1. N on O's site with added F near the interface of amorphous SiO2 on amorphous InGaZnO4, 1.3 Å into the amorphous InGaZnO4 from interface 1: HISS (remark: one site in one model; a metastable level in HSE06; the glass itself may hold the carrier; includes a wider rearrangement of the stack; its depth differs with its charge; the same calculation in HSE06 missed its lab check) transition level above valence band of amorphous InGaZnO4 (0/-1) 2.94 eV